DFT results

crystal; space group; case; theory; remark; result
α-Al2O3; -; F–Zn defect pair (F_O–Zn_Al); HSE; -; "(+/0) defect level above the top of the valence band 0.55 eV; (+/0) defect level below the bottom of the conduction band 7.55 eV; (0/2-) defect level above the top of the valence band 7.51 eV; (0/2-) defect level below the bottom of the conduction band 0.60 eV"
Li2In2SiSe6; Cc, #9; In-on-Li antisite (In_Li), site 4a at 0.21 0.3 0.67; HSE; further charges may be stable; "(2+/+) defect level above the top of the valence band 1.58 eV; (2+/+) defect level below the bottom of the conduction band 0.87 eV; (+/0) defect level above the top of the valence band 1.63 eV; (+/0) defect level below the bottom of the conduction band 0.83 eV"
wurtzite BeO; P6_3mc, #186; B–Li defect pair (B_Be–Li_Be); HSE; "some electrons of B_Be–Li_Be(-4) may be the host's own; B_Be–Li_Be(-4) may not be converged; B_Be–Li_Be(-6) can rearrange into a lower defect; some electrons of B_Be–Li_Be(-6) may be the host's own; B_Be–Li_Be(-6) may not be converged"; "(4-/6-) defect level above the top of the valence band 9.40 eV; (4-/6-) defect level below the bottom of the conduction band 0.18 eV"
α-NaFeO2-type SrHfN2; -; Hf-on-Sr antisite (Hf_Sr); r2SCAN with HSE06 band edges; further charges may be stable; "(2+/+) defect level above the top of the valence band 1.19 eV; (2+/+) defect level below the bottom of the conduction band 0.00 eV; (+/0) defect level above the top of the valence band 1.19 eV; (+/0) defect level below the bottom of the conduction band 0.00 eV"